Calculations on Pb2HgSnTe2Se2 in P2/m, #10 with DFT-PBEsol (remark: doubtful: the cell and its end members may not have kept one structure) yield a ΔE_mix vs. P2/m Pb2HgSnTe4 and P2/m Pb2HgSnSe4 of 6.464 meV/atom.